First-principles data

pristine (0001) facet of Co, ordered monolayer of the alcohol C8H18O (R-OH → RO* + ½ H2, R = octyl), molecules packed at 5.44 per nm², 2 to a cell by rev-vdW-DF2 (remark: not checked against measurements; uncertain by about 0.2 μB) => change in spin moment of the ferromagnetic slab upon adsorption 0.0 μB per molecule